Calculated properties

## orthorhombic MoFeNi<sub>2</sub> in Pmmm, no. 47, (001) biaxial strain, ε = +3%
GGA-PBEsol results
net spin moment: 0.00 μB/atom

## trigonal LaGdO<sub>2</sub>S in P3m1, no. 156
HSE results
net spin moment: 1.40 μB/atom

## K3NiF6 in P-1
PBE+U results
net spin moment: 0.30 μB/atom

## tetragonal CoNi<sub>2</sub>Fe<sub>2</sub> in I4/mmm, no. 139, at the lattice parameters of CoNi<sub>2</sub>Al<sub>2</sub>
GGA-PBE results
net spin moment: 1.72 μB/atom

## monoclinic Sr<sub>4</sub>Mg<sub>3</sub>CoF<sub>16</sub> in Cm, no. 8
r²SCAN results
net spin moment: 0.12 μB/atom

## rhombohedral Rb<sub>4</sub>EuMg<sub>3</sub>F<sub>12</sub> in R-3m, no. 166
PBE+U results
net spin moment: 0.35 μB/atom

## Hf3Co2PtPb3 in P-6
GGA-PBE results
net spin moment: 0.00 μB/atom

## monoclinic Fe<sub>3</sub>CoB<sub>4</sub> in Pm, no. 6
RPBE results
net spin moment: 0.45 μB/atom

## hexagonal FeSi in P6<sub>3</sub>/mmc, no. 194, B4-type starting model
GGA-PBEsol results
net spin moment: 0.65 μB/atom
experimental value: FeSi (phase not stated): saturation moment per atom = 0.1 μB (5 K, disordered alloy, per Fe atom, magnetisation measurements)

## Cu2SnGeO6 in R3, at 4 GPa
HSE results
net spin moment: 0.20 μB/atom

## VWS2Te2 in P-6m2, at the lattice parameters of WMoS2Te2
GGA-PBEsol results
net spin moment: 0.16 μB/atom

## rock-salt EuO, uniaxial [111] strain of +0.5%
LDA results
net spin moment: 3.45 μB/atom
experimental value: unstrained EuO (Fm-3m): saturation moment per atom = 3.4 μB (ground state)

## O3-NaCrO<sub>2</sub>, at the lattice parameters of NaGaO<sub>2</sub>
LDA results
net spin moment: 0.75 μB/atom

## trigonal MoReS<sub>3</sub>Se in P3m1, no. 156
r²SCAN results
net spin moment: 0.11 μB/atom

## L12-ordered CoPd<sub>3</sub>
GGA-PBEsol results
net spin moment: 0.76 μB/atom
experimental value: CoPd3 (phase not stated): saturation moment per atom = 0.85 μB (extrapolated to 0 K and infinite field, magnetic induction)

## NbMnN in I41md, +2% biaxial strain in the (001) plane
GGA-PBEsol results
net spin moment: 0.00 μB/atom